DFT results

Compound & Symmetry & Theory & Result & lab value \\
\hline
LiCdInO3 & C2/c & HSE06 & theoretical least direct gap 2.38 eV & - \\
Rb3CuSi4 & Pmmn & r2SCAN+rVV10 & theoretical least direct gap 1.29 eV & - \\
orthorhombic P3Re & Pnma, #62 & HSE06 & theoretical least direct gap 0.55 eV & - \\
CdI2-type MgI2 & P-3m1 & HSE06 & theoretical least direct gap 4.69 eV & - \\
monoclinic GaGeMgN3 & Cc, #9 & HSE06 & theoretical least direct gap 3.81 eV; density 4.98 g/cm³ & - \\
PbPt(CN)4 & P2/c & HSE06 & theoretical least direct gap 2.42 eV & - \\
orthorhombic AsLi2Sb & P2_12_12_1, #19 & HSE06 & theoretical least direct gap 1.16 eV; theoretical band gap with spin-orbit coupling 0.99 eV & - \\
rhombohedral Ag3As2K3 & R-3m, #166 & HSE06 & theoretical least direct gap 1.64 eV & - \\
rhombohedral NaO3Ta & R-3, #148 & HSE06 & theoretical least direct gap 6.40 eV & NaO3Ta (perovskite, Pnma): band gap 4.0 eV (approximate) \\
CuHgSi3As5 & P1 & HSE06 & theoretical least direct gap 1.09 eV & - \\
orthorhombic FeS2 & - & HSE06 & theoretical least direct gap 2.92 eV & - \\
rock-salt ClK & - & HSE06 & theoretical least direct gap 6.41 eV; density 1.94 g/cm³ & band gap 8.7 eV (rock salt, mostly low-temperature values), density 1.987 g/cm³ (rock salt, single crystal, 298 K, X-ray density) \\